{"compound": "TiSi2O6", "space_group": "C222", "system": "ordered, space group C222, 33% unlike pairs", "method": "PBE0", "remark": "doubtful: it includes the strain energy of another functional's geometry", "ΔE relative to the C222 ordered structure (67% unlike pairs) [meV per atom]": 15.10}